{"formula": "YBi₂O₄F", "sg": "P4/mmm", "xc": "r2SCAN", "r²SCAN energy gap without spin-orbit interaction [eV]": 1.72}
{"formula": "FeP₄", "sg": "C222₁", "xc": "r2SCAN", "r²SCAN energy gap without spin-orbit interaction [eV]": 1.10, "measured": "FeP4 (monoclinic, P21/c): band gap 0.32 eV (300 K, thermal gap, twice the resistivity activation energy, resistivity vs temperature)"}